Simulation summary

According to r2SCAN + Boltzmann transport with a constant mean free path, Zr<sub>5</sub>Sb<sub>4</sub> in P6<sub>3</sub>/mcm (at the r2SCAN equilibrium geometry) (remark: not checked against measurements) has an orbital contribution to the transverse MR ratio (3-axis avg., B·λ = 100 T·nm) of 4.1 %, an orbital contribution to the transverse MR ratio (3-axis avg., B·λ = 1000 T·nm) of 66 %, a longitudinal Lorentz-force magnetoresistance Δρ/ρ<sub>0</sub> (three-axis mean, B × mean free path = 100 T nm) of 2.1 % and a longitudinal Lorentz-force magnetoresistance Δρ/ρ<sub>0</sub> (three-axis mean, B × mean free path = 1000 T nm) of 25 %.
At the r2SCAN + Boltzmann transport with a constant mean free path level, ZrAl3-type Pd3In in I4/mmm (r2SCAN structure) (remark: not checked against measurements) shows an orbital contribution to the transverse MR ratio (3-axis avg., B·λ = 100 T·nm) of 3.0 %, an orbital contribution to the transverse MR ratio (3-axis avg., B·λ = 1000 T·nm) of 76 %, a longitudinal Lorentz-force magnetoresistance Δρ/ρ<sub>0</sub> (three-axis mean, B × mean free path = 100 T nm) of 1.8 % and a longitudinal Lorentz-force magnetoresistance Δρ/ρ<sub>0</sub> (three-axis mean, B × mean free path = 1000 T nm) of 48 %.
According to HSE06 + Boltzmann transport with a constant mean free path, SrIrIn<sub>2</sub> in Cmcm (at the r2SCAN equilibrium geometry, lattice constants ordered a < c < b) (remark: not checked against measurements) has an orbital contribution to the transverse MR ratio (3-axis avg., B·λ = 100 T·nm) of 2.2 %, an orbital contribution to the transverse MR ratio (3-axis avg., B·λ = 1000 T·nm) of 55 %, a longitudinal Lorentz-force magnetoresistance Δρ/ρ<sub>0</sub> (three-axis mean, B × mean free path = 100 T nm) of 0.77 % and a longitudinal Lorentz-force magnetoresistance Δρ/ρ<sub>0</sub> (three-axis mean, B × mean free path = 1000 T nm) of 15 %.
According to LAK + Boltzmann transport with a constant mean free path, Zr2NiP2 in P63/mmc (r2SCAN structure) (remark: not checked against measurements) has an orbital contribution to the transverse MR ratio (3-axis avg., B·λ = 100 T·nm) of 2.9 %, an orbital contribution to the transverse MR ratio (3-axis avg., B·λ = 1000 T·nm) of 80 %, a longitudinal Lorentz-force magnetoresistance Δρ/ρ<sub>0</sub> (three-axis mean, B × mean free path = 100 T nm) of 1.2 % and a longitudinal Lorentz-force magnetoresistance Δρ/ρ<sub>0</sub> (three-axis mean, B × mean free path = 1000 T nm) of 14 %.
At the LAK + Boltzmann transport with a constant mean free path level, TaSe<sub>3</sub> in P2<sub>1</sub>/m (DFT-r2SCAN optimised structure, b<sub>0</sub> < a<sub>0</sub> < c<sub>0</sub>) (remark: not checked against measurements; without dispersion, so weakly bound layers or chains may lie too far apart; its Fermi surface is small, so slight doping could change this greatly) shows an orbital contribution to the transverse MR ratio (3-axis avg., B·λ = 100 T·nm) of 2.9 %, an orbital contribution to the transverse MR ratio (3-axis avg., B·λ = 1000 T·nm) of 130 %, a longitudinal Lorentz-force magnetoresistance Δρ/ρ<sub>0</sub> (three-axis mean, B × mean free path = 100 T nm) of 0.63 % and a longitudinal Lorentz-force magnetoresistance Δρ/ρ<sub>0</sub> (three-axis mean, B × mean free path = 1000 T nm) of 13 %.
At the r2SCAN + Boltzmann transport with a constant mean free path level, Na<sub>2</sub>CdPb in F-43m (at the r2SCAN equilibrium geometry) (remark: not checked against measurements) shows an orbital contribution to the transverse MR ratio (3-axis avg., B·λ = 100 T·nm) of 4.3 %, an orbital contribution to the transverse MR ratio (3-axis avg., B·λ = 1000 T·nm) of 160 %, a longitudinal Lorentz-force magnetoresistance Δρ/ρ<sub>0</sub> (three-axis mean, B × mean free path = 100 T nm) of 4.2 % and a longitudinal Lorentz-force magnetoresistance Δρ/ρ<sub>0</sub> (three-axis mean, B × mean free path = 1000 T nm) of 99 %.
According to r2SCAN+SOC + Boltzmann transport with a constant mean free path, Ti5Ge3 in P63/mcm (r2SCAN structure) (remark: not checked against measurements) has an orbital contribution to the transverse MR ratio (3-axis avg., B·λ = 100 T·nm) of 1.4 %, an orbital contribution to the transverse MR ratio (3-axis avg., B·λ = 1000 T·nm) of 36 %, a longitudinal Lorentz-force magnetoresistance Δρ/ρ<sub>0</sub> (three-axis mean, B × mean free path = 100 T nm) of 0.43 % and a longitudinal Lorentz-force magnetoresistance Δρ/ρ<sub>0</sub> (three-axis mean, B × mean free path = 1000 T nm) of 9.7 %.
At the HSE06 + Boltzmann transport with a constant mean free path level, Y<sub>2</sub>Au<sub>2</sub>Sn in P4<sub>2</sub>/mnm (at the r2SCAN equilibrium geometry) (remark: not checked against measurements) shows an orbital contribution to the transverse MR ratio (3-axis avg., B·λ = 100 T·nm) of 3.7 %, an orbital contribution to the transverse MR ratio (3-axis avg., B·λ = 1000 T·nm) of 73 %, a longitudinal Lorentz-force magnetoresistance Δρ/ρ<sub>0</sub> (three-axis mean, B × mean free path = 100 T nm) of 1.2 % and a longitudinal Lorentz-force magnetoresistance Δρ/ρ<sub>0</sub> (three-axis mean, B × mean free path = 1000 T nm) of 13 %.